Relaxed structures from a DFT study of a Ge dangling bond (backed by two Si and one Ge) near the interface of SiO2 on relaxed Si0.5Ge0.5(001)

They can include metastable forms and reference structures, such as a clean host or a free molecule. Learned potentials proposed many of the starting structures, and made any amorphous part.

A reaction's end (Ge47H6NO72Si89, net moment 1 μB), relaxed in r2SCAN:
215
Lattice="11.1006 0 0 0 11.1006 0 0.0499 0.6202 30.3851" pbc="T T T"
O 10.436 5.528 0.119
O 10.95 0.363 0.324
O 5.365 9.182 0.413
O 3.525 10.96 0.448
Ge 6.637 1.159 0.537
Ge 1.681 7.322 0.496
Si 4.693 4.781 0.712
Si 6.613 6.298 0.745
Si 0.958 1.471 0.808
Si 9.923 10.276 0.811
Si 9.519 4.443 0.911
Si 5.848 8.3 1.717
Si 2.705 0.321 1.83
Ge 5.621 2.929 1.927
Si 2.849 5.736 1.888
Ge 0.098 8.567 1.934
Si 8.229 0.159 2.056
Ge 10.971 3.033 2.116
Si 8.193 5.646 2.327
Ge 4.233 7.178 3.238
Ge 4.121 1.584 3.3
Si 1.455 4.377 3.316
Si 6.977 9.735 3.308
Si 1.531 9.893 3.307
Ge 9.729 7.171 3.359
Ge 9.596 1.565 3.469
Si 6.936 4.163 3.556
Ge 5.53 11.173 4.65
Ge 0.039 0.118 4.706
Si 2.784 2.987 4.716
Ge 0.033 5.712 4.727
Ge 5.51 5.671 4.745
Si 2.857 8.528 4.703
Si 8.368 8.518 4.774
Si 8.322 2.913 4.932
Ge 1.433 1.559 6.104
Si 4.11 4.327 6.148
Ge 1.464 7.122 6.101
Ge 6.992 7.071 6.116
Si 4.159 9.873 6.123
Si 9.727 9.877 6.139
Ge 6.93 1.45 6.161
Si 9.731 4.342 6.163
Ge 5.546 2.945 7.51
Ge 0.037 2.966 7.521
Si 2.766 5.686 7.514
Si 8.345 5.678 7.523
Ge 0.04 8.517 7.518
Ge 5.582 8.518 7.496
Si 2.79 11.232 7.495
Si 8.347 11.201 7.527
Ge 4.134 1.538 8.911
Ge 9.705 1.536 8.894
Si 1.434 4.324 8.911
Si 6.991 4.3 8.897
Ge 4.15 7.096 8.88
Ge 9.7 7.095 8.907
Si 1.452 9.876 8.911
Si 6.989 9.861 8.908
Si 2.792 2.975 10.279
Si 8.36 2.951 10.271
Ge 5.56 5.668 10.261
Ge 11.105 5.657 10.289
Si 2.808 8.503 10.282
Si 8.328 8.508 10.278
Ge 0.035 11.232 10.296
Ge 5.59 11.235 10.287
Si 9.688 9.863 11.641
Ge 1.46 1.571 11.688
Ge 7.016 1.565 11.689
Si 4.141 4.324 11.661
Si 9.694 4.293 11.68
Ge 1.443 7.059 11.665
Ge 6.971 7.085 11.663
Si 4.177 9.865 11.652
Ge 5.606 3.046 13.041
Si 8.321 5.652 13.017
Ge 11.076 8.469 12.985
Si 2.853 11.245 13.01
Si 8.371 11.221 13.047
Ge 0.042 2.992 13.099
Si 2.776 5.625 13.073
Ge 5.549 8.497 13.068
Si 1.41 9.864 14.254
Ge 4.27 1.568 14.409
Ge 9.707 6.986 14.413
Si 7.038 9.828 14.407
Ge 9.721 1.558 14.463
Si 6.93 4.454 14.497
Ge 4.078 7.075 14.451
Si 1.475 4.282 14.56
Si 2.634 8.505 15.714
Si 8.274 3 15.761
Si 8.391 8.454 15.769
Ge 0.109 11.187 15.765
Ge 5.73 11.224 15.798
Si 2.858 2.859 15.897
Ge 0.099 5.739 15.95
Ge 5.524 5.841 15.953
Ge 3.785 10.215 16.862
Si 2.072 0.809 16.952
Si 10.195 9.391 16.954
Si 0.85 7.757 17.093
Si 7.126 1.537 17.152
Si 4.249 4.263 17.236
Ge 9.663 4.287 17.258
Si 6.925 7.353 17.262
H 10.879 2.055 17.485
O 8.384 0.942 18.095
N 10.682 2.801 18.156
O 7.581 6.282 18.303
O 6.338 8.507 18.299
H 3.938 9.857 18.333
Si 5.518 2.646 18.406
O 3.318 5.079 18.384
O 9.78 9.821 18.508
O 1.848 0.744 18.628
H 0.464 3.074 18.586
O 1.08 7.653 18.747
O 4.346 1.582 18.863
H 10.117 2.376 18.891
Si 8.753 5.536 19.102
Si 8.886 10.971 19.202
O 0.886 5.182 19.511
Si 2.897 1.557 19.561
O 2.19 3.013 19.59
Si 2.389 4.601 19.615
O 9.846 6.627 19.612
O 6.225 3.129 19.79
Si 0.349 6.69 19.818
Si 6.511 9.101 19.794
O 7.559 10.331 19.863
O 9.835 0.676 20.282
O 5.072 9.627 20.348
O 8.115 4.81 20.41
Si 6.671 4.22 20.876
O 5.537 5.372 20.924
O 7.029 7.971 20.857
O 3.125 1.056 21.063
O 2.965 4.984 21.06
O 3.862 7.414 21.106
O 0.697 7.114 21.329
Si 4.172 5.902 21.591
Si 4.283 8.904 21.575
Si 10.385 11.396 21.78
O 2.986 9.738 22.028
O 9.893 9.876 21.973
O 0.883 11.421 22.043
Si 2.484 11.269 22.243
O 6.816 3.466 22.284
Si 6.808 7.958 22.469
O 5.388 8.708 22.769
O 9.695 1.271 22.853
Si 0.526 6.882 22.917
O 6.825 6.448 23.026
O 4.174 5.793 23.201
O 11.001 5.439 23.273
O 7.977 8.703 23.251
Si 9.518 9.1 23.334
O 10.578 7.927 23.529
O 3.029 0.649 23.684
O 1.94 7.066 23.659
Si 6.486 3.053 23.809
O 5.08 2.28 23.921
Si 9.199 1.965 24.226
O 9.702 3.472 24.175
O 7.589 1.98 24.295
Si 3.184 6.33 24.374
Si 10.067 4.981 24.517
Si 7.13 5.924 24.537
O 9.599 10.028 24.613
Si 3.984 1.424 24.746
O 6.523 4.425 24.687
O 8.733 5.875 24.683
O 2.717 5.067 25.245
O 3.93 7.406 25.309
O 3.061 2.486 25.526
O 9.764 1.265 25.569
O 6.507 6.986 25.594
O 4.672 11.538 25.843
O 10.871 5.071 25.905
Si 10.139 10.823 25.873
O 0.643 10.658 26.011
Si 3.133 3.905 26.278
Si 5.175 7.58 26.332
O 5.246 9.141 26.763
O 4.583 4.182 26.927
Si 4.486 10.535 27.122
O 9.455 10.221 27.21
O 2.894 10.292 27.301
Si 1.423 10.913 27.415
O 2.13 3.872 27.514
Si 10.599 5.032 27.493
O 1.358 1.39 27.698
O 4.955 6.688 27.662
O 9.094 5.543 27.816
O 10.79 3.515 28.07
Si 5.145 5.135 28.106
O 6.693 4.698 28.248
O 0.562 6.05 28.179
Si 1.165 2.864 28.302
O 5.003 11.146 28.545
Si 10.139 9.688 28.582
O 0.601 10.157 28.584
O 10.189 8.093 28.751
Si 7.964 5.384 28.963
Si 0.16 7.041 29.404
O 4.397 4.962 29.529
O 7.433 6.783 29.635
H 7.404 2.287 29.679
O 9.312 10.326 29.807
O 1.575 2.84 29.853
O 8.573 4.428 30.137
Si 5.044 11.261 30.191
H 2.759 8.94 30.353

A reaction's end (Ge47H6NO72Si89, net moment 1 μB), relaxed in r2SCAN under constraints:
215
Lattice="11.1006 0 0 0 11.1006 0 0.0499 0.6202 30.3851" pbc="T T T"
O 10.427 5.546 0.115
O 10.951 0.365 0.323
O 5.368 9.185 0.408
Ge 6.635 1.161 0.527
Ge 1.677 7.324 0.481
O 3.526 10.959 0.452
Si 4.691 4.784 0.705
Si 6.614 6.301 0.738
Si 0.96 1.473 0.801
Si 9.924 10.278 0.807
Si 9.52 4.451 0.903
Si 5.849 8.303 1.709
Si 2.704 0.323 1.829
Ge 5.621 2.932 1.919
Si 2.846 5.742 1.878
Ge 0.1 8.568 1.926
Si 8.228 0.163 2.046
Ge 10.974 3.04 2.103
Si 8.192 5.648 2.323
Ge 4.229 7.184 3.228
Ge 4.121 1.589 3.293
Si 1.453 4.383 3.307
Si 6.975 9.741 3.299
Si 1.527 9.896 3.301
Ge 9.727 7.176 3.351
Ge 9.594 1.573 3.454
Si 6.931 4.167 3.549
Ge 5.529 11.178 4.643
Ge 0.032 0.125 4.693
Si 2.782 2.993 4.709
Ge 0.03 5.716 4.718
Ge 5.505 5.678 4.736
Si 2.854 8.531 4.697
Si 8.365 8.523 4.765
Si 8.322 2.917 4.922
Ge 1.427 1.562 6.091
Si 4.11 4.334 6.142
Ge 1.459 7.125 6.092
Ge 6.987 7.077 6.106
Si 4.157 9.878 6.115
Si 9.724 9.885 6.129
Ge 6.929 1.456 6.153
Si 9.73 4.345 6.153
Ge 5.543 2.948 7.503
Ge 0.035 2.967 7.515
Si 2.761 5.694 7.515
Si 8.34 5.683 7.515
Ge 0.036 8.521 7.508
Ge 5.578 8.519 7.492
Si 2.785 11.237 7.486
Si 8.344 11.205 7.525
Ge 4.128 1.544 8.898
Ge 9.707 1.539 8.889
Si 1.421 4.331 8.909
Si 6.982 4.307 8.89
Ge 4.148 7.103 8.88
Ge 9.697 7.1 8.893
Si 1.444 9.88 8.904
Si 6.98 9.865 8.904
Si 2.788 2.974 10.277
Si 8.356 2.951 10.271
Ge 5.555 5.677 10.267
Ge 11.092 5.668 10.287
Si 2.797 8.504 10.29
Si 8.321 8.505 10.274
Ge 0.032 11.236 10.296
Ge 5.569 11.241 10.283
Si 9.683 9.86 11.633
Ge 1.448 1.584 11.69
Ge 6.994 1.572 11.678
Si 4.137 4.33 11.664
Si 9.691 4.3 11.681
Ge 1.426 7.065 11.674
Ge 6.96 7.096 11.671
Si 4.163 9.873 11.664
Si 8.309 5.657 13.034
Ge 11.063 8.478 13.007
Si 8.362 11.229 13.028
Si 2.837 11.258 13.034
Ge 0.028 2.99 13.102
Ge 5.591 3.04 13.052
Si 2.76 5.628 13.089
Ge 5.535 8.499 13.08
Si 1.385 9.889 14.275
Ge 4.266 1.565 14.425
Ge 9.7 1.554 14.438
Ge 9.71 6.975 14.425
Si 7.043 9.829 14.398
Si 6.919 4.443 14.51
Ge 4.059 7.085 14.462
Si 1.451 4.281 14.579
Si 2.617 8.521 15.728
Si 8.305 3.017 15.777
Si 8.381 8.44 15.77
Ge 5.732 11.221 15.794
Si 2.847 2.843 15.913
Ge 0.032 11.255 15.916
Ge 0.065 5.715 15.987
Ge 5.505 5.85 15.97
Ge 3.809 10.207 16.871
Si 2.108 0.792 16.988
Si 10.176 9.349 16.979
H 10.653 1.14 17.106
Si 7.122 1.551 17.14
Si 0.84 7.738 17.105
Ge 9.717 4.215 17.345
Si 4.224 4.271 17.26
Si 6.919 7.359 17.282
O 8.306 0.895 18.099
N 10.73 2.847 18.096
H 0.579 3.096 18.328
O 7.564 6.287 18.316
O 6.355 8.534 18.303
H 3.987 9.818 18.329
Si 5.526 2.661 18.409
O 3.291 5.09 18.394
O 9.743 9.789 18.52
O 1.909 0.726 18.655
O 1.089 7.655 18.753
O 4.393 1.577 18.898
H 10.312 2.484 18.945
Si 8.76 5.543 19.096
Si 8.881 10.972 19.207
Si 2.937 1.556 19.59
O 2.251 3.012 19.624
Si 2.382 4.6 19.646
O 0.892 5.202 19.564
O 9.847 6.65 19.599
O 6.271 3.169 19.76
Si 0.345 6.706 19.833
Si 6.521 9.109 19.811
O 7.573 10.327 19.915
O 9.842 0.662 20.279
O 8.128 4.855 20.435
O 5.076 9.628 20.359
Si 6.691 4.243 20.875
O 5.539 5.376 20.929
O 7.023 7.958 20.859
O 3.167 1.05 21.092
O 2.97 4.992 21.086
O 3.867 7.417 21.119
O 0.674 7.161 21.343
Si 4.179 5.906 21.603
Si 4.292 8.906 21.588
Si 10.399 11.396 21.77
O 9.916 9.876 21.989
O 0.898 11.425 22.035
O 2.994 9.733 22.05
O 6.814 3.466 22.274
Si 2.494 11.266 22.253
Si 6.816 7.952 22.47
O 9.715 1.273 22.848
O 5.399 8.706 22.78
Si 0.526 6.908 22.928
O 6.83 6.443 23.032
O 4.189 5.803 23.216
O 7.992 8.69 23.247
O 11.001 5.462 23.277
Si 9.525 9.109 23.346
O 10.595 7.95 23.577
O 3.026 0.645 23.702
O 1.95 7.076 23.658
Si 6.493 3.05 23.799
O 5.085 2.28 23.921
Si 9.208 1.973 24.209
O 9.693 3.486 24.152
O 7.597 1.975 24.281
Si 3.186 6.338 24.376
Si 10.066 4.989 24.511
Si 7.133 5.92 24.54
O 9.568 10.048 24.623
Si 3.989 1.428 24.746
O 6.535 4.417 24.688
O 8.736 5.885 24.7
O 2.711 5.074 25.244
O 3.924 7.409 25.325
O 3.067 2.49 25.529
O 9.778 1.29 25.563
O 6.502 6.977 25.601
O 4.679 11.545 25.848
O 10.871 5.056 25.902
Si 10.132 10.844 25.868
O 0.637 10.659 26.007
Si 3.133 3.912 26.272
Si 5.176 7.583 26.336
O 5.251 9.144 26.767
O 4.582 4.195 26.924
Si 4.486 10.537 27.116
O 9.452 10.253 27.215
O 2.893 10.291 27.295
Si 1.423 10.914 27.406
O 2.131 3.877 27.513
Si 10.599 5.026 27.487
O 1.362 1.39 27.694
O 4.96 6.699 27.675
O 9.094 5.54 27.814
O 10.792 3.514 28.078
Si 5.143 5.143 28.104
O 0.558 6.049 28.175
Si 1.169 2.864 28.296
O 6.689 4.698 28.255
O 4.997 11.15 28.544
Si 10.138 9.699 28.573
O 0.603 10.162 28.581
O 10.186 8.101 28.734
Si 7.963 5.385 28.958
Si 0.151 7.048 29.389
O 4.392 4.963 29.527
O 7.437 6.785 29.633
H 7.403 2.294 29.672
O 1.584 2.836 29.849
O 9.313 10.323 29.808
O 8.572 4.43 30.137
Si 5.042 11.263 30.184
H 2.759 8.942 30.347
